Formula & Symmetry & System & Method & Density of states N(E) averaged over approximately E$_F$ ± 0.4 eV [states/eV per atom] \\
\hline
NbTe₄W & #164 & Bi(W), 1-in-6 replacement & HSE03 & 0.498 \\